Relaxed structures from a DFT study of Si on In's site at the In core of the perfect 60° dislocation in InP (F-43m)

They can include metastable forms and reference structures, such as a clean host or a free molecule. Learned potentials proposed many of the starting structures, and made any amorphous part.

The defect in the dipole's cell (In287P288Si, charge -1), relaxed in r2SCAN:
576
Lattice="19.6787 -20.5315 -0.9592 23.5939 20.5315 0.4259 0 0 16.707" pbc="T T T"
P 25.732 -0.463 -0.304
P 23.937 -3.841 -0.059
In 19.052 -2.973 -0.066
In 26.347 -2.971 -0.057
P 16.711 -3.881 0.039
P 21.713 -7.252 0.123
P 29.095 -7.164 0.135
In 24.119 -6.398 0.091
P 31.593 -3.536 0.077
P 21.51 -17.527 0.206
In 23.968 -16.651 0.2
P 24.135 -14.082 0.221
In 26.581 -13.244 0.228
P 26.643 -10.656 0.19
In 21.775 -9.811 0.198
In 29.077 -9.779 0.217
In 16.904 -6.421 0.205
In 31.52 -6.187 0.19
P 11.419 -0.632 0.237
In 16.789 -16.685 0.262
P 16.942 -14.13 0.333
In 19.335 -13.241 0.258
P 19.376 -10.683 0.258
In 14.613 -9.858 0.394
P 14.549 -7.326 0.405
In 12.061 -3.085 0.449
In 34.229 -2.863 0.368
P 12.234 -10.727 0.532
In 9.825 -6.619 0.639
P 42.136 -0.46 0.579
P 35.018 -0.41 0.596
In 37.46 0.421 0.589
P 7.41 -7.332 0.766
P 9.802 -4.129 0.798
P 37.992 2.945 0.758
In 5.356 -2.93 0.927
In 33.432 4.036 0.921
In 35.832 7.284 0.883
P 33.413 6.547 0.995
P 6.04 -0.443 1.135
In 1.313 0.47 1.101
Si 31.352 0.976 1.121
In 31.014 10.682 1.111
In 8.572 0.389 1.162
P 9.21 2.905 1.192
P 31.033 3.207 1.218
In 28.647 7.367 1.224
P 28.611 9.891 1.231
In 11.793 3.615 1.28
P 11.77 6.263 1.256
P 26.3 6.431 1.331
In 14.186 7.219 1.324
P 14.205 9.835 1.257
P 21.483 9.817 1.346
In 16.643 10.679 1.324
In 23.881 10.697 1.317
P 16.724 13.261 1.317
P 23.949 13.255 1.343
In 26.343 14.157 1.299
In 26.451 3.885 1.386
P 19.112 6.392 1.39
In 21.517 7.254 1.384
In 19.169 14.101 1.359
P 19.397 16.662 1.417
P 26.543 16.707 1.388
In 21.853 17.552 1.428
P 14.922 -0.553 1.469
P 16.854 2.958 1.451
P 24.105 2.969 1.5
In 19.263 3.826 1.487
In 17.264 0.406 1.637
P 22.159 -0.457 1.742
P 29.508 -0.195 1.749
In 24.522 0.437 1.751
P 20.284 -3.847 2.042
In 22.667 -2.982 2.003
P 27.728 -3.71 2.063
In 15.5 -3.004 2.108
In 30.173 -2.745 2.088
P 25.4 -7.205 2.189
In 20.486 -6.398 2.204
In 27.824 -6.307 2.201
P 17.925 -17.569 2.341
In 20.343 -16.655 2.298
P 20.52 -14.094 2.34
In 22.938 -13.218 2.309
P 30.275 -10.71 2.316
P 22.999 -10.649 2.286
In 18.179 -9.828 2.349
In 25.422 -9.786 2.27
P 18.107 -7.279 2.293
P 32.728 -7.146 2.297
In 15.776 -13.253 2.427
In 35.201 -6.37 2.44
P 15.797 -10.71 2.469
In 13.361 -6.483 2.507
P 13.221 -3.962 2.516
P 35.382 -3.799 2.482
In 37.894 -2.987 2.546
In 33.649 0.696 2.499
In 11.045 -9.916 2.638
P 11.014 -7.406 2.709
P 38.546 -0.482 2.681
In 40.995 0.433 2.67
In 36.877 3.882 2.842
In 6.286 -6.441 2.873
In 8.775 -3.174 2.915
P 6.374 -3.905 2.996
P 34.484 3.091 2.991
P 36.983 6.418 2.953
In 32.247 7.361 3.113
P 2.448 -0.424 3.183
In 4.916 0.467 3.219
P 5.475 2.999 3.246
P 32.216 9.878 3.18
P 9.526 -0.731 3.281
In 7.986 3.804 3.275
In 29.897 4.051 3.318
P 8.101 6.391 3.28
P 29.853 6.566 3.298
In 10.566 7.199 3.331
In 27.44 10.737 3.33
In 13.002 10.763 3.328
In 13.559 0.261 3.433
P 13.136 2.846 3.391
P 15.449 6.375 3.429
In 25.109 7.285 3.423
P 17.86 9.813 3.418
P 25.064 9.836 3.401
In 20.281 10.67 3.435
P 20.363 13.235 3.444
P 27.479 13.274 3.377
In 22.779 14.116 3.44
P 27.613 3.048 3.512
In 15.553 3.787 3.507
P 22.729 6.402 3.48
In 17.873 7.238 3.469
P 23.009 16.673 3.506
In 25.429 17.593 3.489
P 20.515 2.971 3.596
In 22.896 3.847 3.573
P 18.541 -0.454 3.771
P 25.818 -0.429 3.847
In 20.914 0.427 3.793
In 28.151 0.56 3.791
P 23.95 -3.826 4.114
In 19.053 -2.972 4.11
In 26.362 -2.951 4.12
P 16.712 -3.88 4.215
P 31.571 -3.534 4.249
P 21.719 -7.245 4.297
P 29.092 -7.163 4.306
In 24.126 -6.387 4.263
P 21.509 -17.528 4.379
In 16.765 -16.688 4.426
In 23.967 -16.651 4.374
P 24.134 -14.082 4.396
In 19.329 -13.241 4.431
In 26.58 -13.244 4.402
P 19.376 -10.682 4.432
P 26.643 -10.656 4.365
In 21.776 -9.807 4.372
In 29.076 -9.78 4.387
In 16.906 -6.419 4.381
In 31.516 -6.189 4.354
P 11.421 -0.632 4.414
P 16.933 -14.131 4.504
In 34.183 -2.829 4.543
In 14.618 -9.853 4.57
P 14.551 -7.322 4.582
In 12.063 -3.086 4.627
P 34.768 -0.303 4.646
P 12.241 -10.72 4.709
P 42.139 -0.465 4.74
In 37.307 0.444 4.7
In 9.826 -6.618 4.816
P 7.411 -7.334 4.943
P 37.955 2.947 4.92
P 9.803 -4.129 4.975
In 5.358 -2.932 5.104
In 33.437 4.048 5.109
In 35.847 7.293 5.061
P 33.433 6.559 5.183
P 6.044 -0.445 5.31
In 8.575 0.388 5.338
In 1.314 0.47 5.271
In 31.017 10.68 5.288
P 9.211 2.905 5.368
P 31.077 3.211 5.371
P 11.771 6.264 5.431
In 28.654 7.367 5.396
P 14.205 9.836 5.431
P 28.614 9.89 5.407
In 11.793 3.615 5.455
P 26.303 6.439 5.516
In 14.185 7.219 5.499
P 21.485 9.815 5.525
In 16.643 10.68 5.498
In 23.883 10.695 5.497
P 16.726 13.261 5.487
P 23.951 13.252 5.521
In 19.172 14.099 5.533
In 26.345 14.154 5.481
P 14.923 -0.553 5.648
P 16.856 2.959 5.629
In 26.434 3.896 5.597
P 19.113 6.391 5.568
In 21.518 7.253 5.566
P 19.4 16.659 5.587
P 26.545 16.704 5.566
In 21.855 17.547 5.6
P 24.098 2.967 5.681
In 19.265 3.826 5.666
In 17.264 0.407 5.817
P 22.18 -0.453 5.908
P 29.305 -0.409 5.936
In 24.552 0.436 5.899
P 20.288 -3.842 6.217
P 27.684 -3.789 6.245
In 22.672 -2.98 6.178
In 15.501 -3.004 6.285
In 30.129 -2.878 6.291
In 31.389 0.878 6.284
In 25.41 -9.808 6.446
P 25.375 -7.234 6.365
In 20.49 -6.394 6.379
In 27.798 -6.364 6.382
P 17.909 -17.568 6.504
In 20.332 -16.658 6.466
P 20.512 -14.099 6.513
In 22.93 -13.227 6.483
P 22.988 -10.66 6.462
P 30.275 -10.708 6.489
In 18.186 -9.821 6.526
P 18.112 -7.272 6.469
P 32.728 -7.141 6.467
In 15.795 -13.238 6.607
P 15.805 -10.698 6.646
In 35.201 -6.362 6.6
P 35.388 -3.782 6.625
In 13.361 -6.483 6.684
P 13.222 -3.962 6.694
In 37.903 -2.975 6.713
In 11.048 -9.915 6.815
P 38.498 -0.457 6.772
In 40.969 0.435 6.804
P 11.015 -7.406 6.887
In 34.041 0.672 6.939
In 36.929 3.914 7.035
In 6.286 -6.445 7.051
In 8.775 -3.176 7.092
P 37.004 6.443 7.136
P 6.373 -3.908 7.174
P 34.541 3.156 7.186
P 2.454 -0.425 7.349
In 32.257 7.364 7.295
In 4.92 0.468 7.392
P 5.476 3 7.419
P 32.218 9.88 7.36
P 9.524 -0.732 7.459
In 7.986 3.805 7.45
In 29.911 4.071 7.466
P 8.101 6.392 7.454
P 29.858 6.577 7.476
In 10.566 7.201 7.505
In 27.446 10.725 7.514
In 13.002 10.765 7.501
In 13.556 0.26 7.61
P 13.135 2.845 7.567
P 15.447 6.375 7.604
In 17.871 7.236 7.645
In 25.112 7.287 7.609
P 17.86 9.811 7.591
P 25.065 9.837 7.583
In 20.28 10.67 7.611
P 20.364 13.234 7.619
P 27.48 13.265 7.558
In 22.779 14.116 7.615
P 27.64 3.018 7.683
In 15.551 3.787 7.683
P 22.733 6.399 7.66
P 23.01 16.672 7.68
In 25.43 17.594 7.663
P 20.517 2.97 7.776
In 22.898 3.843 7.761
P 18.553 -0.451 7.946
P 25.758 -0.465 8.038
In 20.931 0.427 7.966
In 28.076 0.505 7.997
P 23.937 -3.84 8.294
In 19.055 -2.97 8.286
In 26.352 -2.982 8.303
In 24.118 -6.4 8.443
P 16.714 -3.878 8.391
P 31.58 -3.558 8.439
P 21.506 -17.526 8.547
In 23.965 -16.652 8.547
P 26.64 -10.662 8.542
In 21.775 -9.811 8.55
P 21.712 -7.251 8.475
P 29.091 -7.179 8.487
In 31.519 -6.211 8.538
In 16.793 -16.681 8.611
P 24.132 -14.084 8.57
In 19.337 -13.239 8.61
In 26.579 -13.249 8.578
P 19.376 -10.682 8.61
In 29.076 -9.791 8.566
In 16.908 -6.417 8.557
P 11.419 -0.633 8.591
P 16.943 -14.126 8.685
In 14.62 -9.851 8.748
In 34.218 -2.89 8.723
P 14.552 -7.32 8.759
In 12.062 -3.087 8.804
P 12.242 -10.717 8.888
P 42.136 -0.457 8.877
In 37.497 0.434 8.922
In 9.825 -6.621 8.994
P 35.041 -0.424 8.958
P 7.41 -7.338 9.122
P 37.991 2.96 9.113
P 9.802 -4.131 9.152
In 35.849 7.295 9.243
In 5.356 -2.93 9.28
In 33.439 4.047 9.314
In 1.314 0.472 9.429
P 33.436 6.559 9.367
P 6.039 -0.443 9.488
In 8.571 0.388 9.515
P 9.209 2.904 9.544
P 31.075 3.201 9.54
In 31.017 10.674 9.469
In 11.792 3.615 9.632
P 11.769 6.263 9.607
In 28.665 7.339 9.594
P 14.204 9.835 9.605
P 28.618 9.869 9.591
P 19.111 6.391 9.744
P 26.31 6.422 9.693
In 14.184 7.219 9.675
In 21.516 7.254 9.741
P 21.482 9.817 9.701
In 16.642 10.68 9.668
In 23.879 10.699 9.675
P 16.724 13.262 9.65
P 23.948 13.256 9.699
In 19.169 14.103 9.703
In 26.342 14.158 9.654
P 26.543 16.708 9.742
P 14.923 -0.553 9.823
P 16.854 2.958 9.805
In 19.262 3.826 9.842
In 26.465 3.876 9.777
P 19.401 16.665 9.753
In 21.858 17.554 9.772
P 24.117 2.963 9.86
In 17.265 0.406 9.989
P 22.176 -0.455 10.095
P 29.327 -0.41 10.12
In 24.546 0.431 10.106
P 20.284 -3.845 10.395
P 27.684 -3.796 10.426
In 22.668 -2.983 10.358
In 31.46 0.833 10.372
P 25.375 -7.237 10.543
In 15.501 -3.004 10.462
In 30.129 -2.883 10.473
In 20.353 -16.654 10.646
P 22.99 -10.66 10.64
In 25.411 -9.81 10.624
P 18.109 -7.274 10.646
In 20.487 -6.396 10.558
In 27.798 -6.371 10.56
P 17.938 -17.562 10.687
P 20.521 -14.095 10.692
In 22.937 -13.226 10.661
P 30.273 -10.717 10.669
In 18.185 -9.822 10.704
P 32.727 -7.158 10.651
In 15.796 -13.239 10.786
P 15.804 -10.699 10.824
In 35.205 -6.398 10.781
P 35.405 -3.829 10.81
In 13.361 -6.484 10.861
P 13.222 -3.963 10.87
In 37.916 -2.991 10.893
In 11.045 -9.918 10.994
P 38.635 -0.497 10.976
In 41.061 0.436 10.991
P 11.014 -7.408 11.064
In 34.096 0.655 11.099
In 6.284 -6.441 11.226
In 36.928 3.912 11.221
P 6.372 -3.905 11.35
In 8.774 -3.175 11.269
P 37.005 6.441 11.316
P 34.543 3.147 11.383
P 2.437 -0.417 11.524
In 32.255 7.354 11.481
P 32.217 9.871 11.54
P 9.524 -0.731 11.635
In 4.909 0.468 11.567
P 5.471 3 11.595
In 7.983 3.802 11.627
P 8.099 6.388 11.632
P 13.134 2.846 11.744
In 29.962 3.997 11.715
P 29.872 6.521 11.666
In 10.564 7.194 11.683
In 27.441 10.732 11.681
In 13.001 10.753 11.681
P 27.478 13.271 11.731
In 13.557 0.261 11.786
P 15.446 6.376 11.781
P 22.73 6.399 11.833
In 17.87 7.239 11.82
In 25.111 7.282 11.78
P 17.857 9.816 11.767
P 25.063 9.834 11.756
In 20.277 10.674 11.787
P 20.358 13.241 11.793
In 22.775 14.123 11.791
In 25.427 17.599 11.839
P 20.516 2.97 11.949
P 27.658 3.004 11.871
In 15.55 3.787 11.86
In 22.899 3.843 11.93
P 23.006 16.681 11.856
P 18.543 -0.455 12.122
In 20.917 0.426 12.142
P 25.8 -0.455 12.225
In 28.143 0.5 12.217
P 23.938 -3.838 12.47
In 19.052 -2.973 12.464
In 26.352 -2.979 12.484
In 24.118 -6.399 12.62
P 16.711 -3.881 12.569
P 31.583 -3.563 12.617
P 21.513 -17.526 12.732
In 23.969 -16.652 12.728
P 24.134 -14.084 12.75
P 26.641 -10.664 12.72
In 21.776 -9.81 12.727
In 29.076 -9.793 12.745
P 21.712 -7.25 12.652
P 29.091 -7.182 12.665
In 16.904 -6.42 12.735
In 31.519 -6.211 12.717
In 16.806 -16.678 12.789
In 26.58 -13.25 12.757
In 19.341 -13.237 12.788
P 19.377 -10.681 12.788
P 11.419 -0.632 12.768
P 16.948 -14.124 12.862
In 14.615 -9.857 12.925
P 14.549 -7.325 12.936
In 34.224 -2.915 12.892
In 12.062 -3.085 12.98
P 35.166 -0.491 13.046
P 12.237 -10.729 13.065
P 42.15 -0.459 13.095
In 37.579 0.431 13.077
In 9.825 -6.619 13.17
P 7.409 -7.332 13.296
P 9.802 -4.13 13.328
P 38.008 2.962 13.289
In 35.837 7.281 13.422
In 5.354 -2.929 13.457
In 33.401 4.003 13.517
P 33.428 6.525 13.547
In 1.322 0.472 13.626
In 31.013 10.682 13.64
P 6.033 -0.441 13.663
In 8.567 0.388 13.691
P 9.207 2.904 13.722
In 28.655 7.354 13.745
P 31.09 3.045 13.789
In 11.79 3.614 13.809
P 11.768 6.262 13.787
P 14.203 9.833 13.787
P 28.613 9.88 13.755
In 23.879 10.7 13.847
P 16.724 13.255 13.841
In 26.341 14.16 13.83
In 26.458 3.872 13.948
P 19.11 6.393 13.92
P 26.306 6.421 13.862
In 14.184 7.217 13.854
In 21.515 7.256 13.915
P 21.481 9.819 13.876
In 16.643 10.675 13.852
P 23.946 13.258 13.873
In 19.169 14.098 13.886
P 19.404 16.66 13.942
P 26.54 16.71 13.918
P 14.922 -0.553 14
P 16.854 2.959 13.98
P 24.108 2.964 14.031
In 19.262 3.827 14.016
In 21.859 17.555 13.954
In 17.263 0.406 14.167
P 22.166 -0.457 14.264
P 29.362 -0.405 14.345
In 24.535 0.431 14.265
In 22.667 -2.984 14.535
P 20.284 -3.846 14.573
P 27.681 -3.8 14.601
In 15.5 -3.004 14.639
In 30.124 -2.866 14.643
P 25.372 -7.239 14.72
In 20.488 -6.397 14.735
In 27.794 -6.369 14.735
In 20.349 -16.657 14.828
In 22.935 -13.228 14.839
P 22.988 -10.662 14.817
P 30.274 -10.711 14.849
In 25.41 -9.811 14.8
P 18.109 -7.275 14.824
P 32.727 -7.149 14.833
P 17.932 -17.566 14.872
P 20.519 -14.098 14.872
In 18.184 -9.823 14.881
In 15.795 -13.241 14.962
P 15.803 -10.701 15.001
In 13.361 -6.483 15.038
In 35.204 -6.388 14.968
P 13.222 -3.962 15.047
P 35.401 -3.817 15.001
In 31.482 0.745 15.047
In 37.91 -2.985 15.072
In 34.166 0.556 15.123
In 11.046 -9.915 15.167
P 11.015 -7.406 15.24
P 38.587 -0.485 15.203
In 41.027 0.433 15.195
In 6.284 -6.441 15.402
In 8.774 -3.175 15.445
In 36.923 3.905 15.395
P 6.372 -3.904 15.526
P 34.563 3.079 15.541
P 37.006 6.435 15.491
In 32.24 7.371 15.633
P 2.445 -0.42 15.715
P 32.215 9.885 15.711
P 9.523 -0.731 15.811
In 4.914 0.469 15.751
P 5.474 3.001 15.776
In 7.985 3.804 15.806
In 29.928 4.068 15.793
P 8.1 6.391 15.811
P 29.846 6.579 15.833
P 13.134 2.845 15.921
In 10.565 7.199 15.863
In 25.111 7.286 15.949
P 17.859 9.814 15.949
P 25.063 9.837 15.929
In 27.442 10.73 15.855
In 13.001 10.76 15.861
P 27.478 13.27 15.905
In 13.556 0.261 15.963
P 27.653 3.003 16.034
In 15.551 3.787 16.036
P 15.447 6.375 15.959
P 22.731 6.399 16.007
In 17.871 7.238 15.999
In 20.279 10.672 15.965
P 20.36 13.238 15.975
In 22.776 14.121 15.97
P 23.005 16.678 16.039
In 25.426 17.598 16.019
P 20.514 2.97 16.125
In 22.895 3.843 16.103
P 18.545 -0.454 16.299
In 20.92 0.427 16.318
In 28.064 0.47 16.356
